{"compound": "TiAlN₂", "space_group": "I4₁/amd, No. 141", "system": "Pt diffusion via vacancies, ordered alloy, substitutional on the N site, paired with a N vacancy", "method": "optB86b-vdW on r2SCAN geometries", "remark": "the same calculation in r2SCAN missed its lab check", "diffusion activation energy at constant vacancy concentration [eV]": 2.56}
{"compound": "HfCl₄(ads) on a-SiO₂, Si-CH₃ site density 4.1 /nm²", "system": "coverage 0.69 per nm², reacted: split into HfCl3 (on O) and Cl (on Si), 1 Hf-Cl bond opened", "method": "RPBE-D3//r2SCAN+rVV10", "remark": "not checked against measurements; one small patch, and a learned potential made the glass; other products may be lower", "reactive adsorption energy from the gas (negative if exothermic) [eV]": -1.48}
{"compound": "a-InGaZnO (In:Ga:Zn = 2:3:1)", "system": "O atom (bonded to 2 In, 1 Ga and 1 Zn; 2.75 Å from the defect) at interstitial H (charge -1; as H on metal; nearest metals Ga at 1.6 Å, In at 2.2 Å, Ga at 3.0 Å, Zn at 3.0 Å and Ga at 3.3 Å)", "method": "LAK on r2SCAN geometries", "remark": "such values missed their lab check; a learned potential made the glass; usually not the lowest form at this charge; includes a lasting rearrangement of the glass; the sign means little, as η is near 1", "NQCC C_Q for ¹⁷O [MHz]": -2.28}
{"compound": "SiH₂Br₂ adsorbed on the Mo(110) surface", "method": "optB88-vdW//rev-vdW-DF2", "remark": "the same calculation in rev-vdW-DF2 missed its lab check; some starts fell apart, so it may be short-lived", "energy of adsorption (negative = exothermic) [eV]": -2.58, "ΔE_form with HBr, SiH₄ and H₂ gases as the energy reference [eV]": -4.15}
{"compound": "(Li, Ta)-codoped w-GaN with Li on 12.5% and Ta on 12.5% of cation sites", "system": "cell and ions relaxed to zero stress, one Ga₃₆Li₆Ta₆N₄₈ SQS cell, single ferroelectric domain", "method": "r2SCAN+rVV10", "remark": "this method missed its lab check; functionals disagree widely", "d33 piezoelectric coefficient [pm/V]": 0.2, "film piezoelectric modulus d33,f under substrate clamping, along c [pm/V]": -0.96}
{"compound": "(Ca, Si)-codoped w-AlN with Ca on 16.7% and Si on 16.7% of cation sites", "system": "(0001)-oriented film at -3% biaxial strain, single Al₃₂Ca₈Si₈N₄₈ special quasirandom structure, monodomain", "method": "r2SCAN+rVV10", "remark": "not checked against measurements", "piezoelectric stress constant e31 [C m⁻²]": -0.80, "piezoelectric stress constant e15 [C m⁻²]": -0.59, "effective thin-film piezoelectric coefficient e31,f [C m⁻²]": -0.95}
{"compound": "a-InGaZnO (In:Ga:Zn = 1:2:1)", "system": "Ga atom (bonded to 4 O; 3.88 Å from the defect) at interstitial H (charge +1; as a hydroxyl; nearest metals Ga at 2.5 Å, Ga at 2.5 Å, In at 2.6 Å, Ga at 2.9 Å and Ga at 3.3 Å)", "method": "r2SCAN", "remark": "such values missed their lab check; a learned potential made the glass", "⁷¹Ga quadrupole coupling C_Q (eQV_zz/h) [MHz]": -14.6, "η (EFG)": 0.51}
{"compound": "amorphous form of Ga₂O₃", "system": "O atom (bonded to 3 Ga; 3.75 Å from the defect) at an O vacancy (charge +2; the missing O was bonded to 3 Ga; nearest metals Ga at 1.9 Å, Ga at 2.1 Å, Ga at 2.3 Å, Ga at 3.0 Å and Ga at 3.1 Å)", "method": "LAK on r2SCAN geometries", "remark": "such values missed their lab check; a learned potential made the glass; includes a lasting rearrangement of the glass", "NQCC C_Q for ¹⁷O [MHz]": 4.92}